Computed values

With DFT (PBEsol), we obtain for monoclinic Cu2S3Si(010) (film 5.5 angstroms in thickness) a mean distance to the nearest neighbour of 2.164 Å, a distance between the film's outermost nuclei of 4.183 Å and a shortest distance between two atoms of 2.099 Å.
Calculations on a neutral Mn vacancy (V_Mn) (next to 3 Ge, 2 Mn and 3 Si) in Ge3Mn10Si3 (No. 189) (simulation box of 32 atoms) with HSE06 hybrid DFT yield a density of states within about 0.4 eV of the Fermi level of 0.308 states/eV per atom, a spin polarisation near the Fermi level of -32.20 %, a net spin moment of the cell of 62.77 μB and a largest spin moment on one atom of 3.754 μB.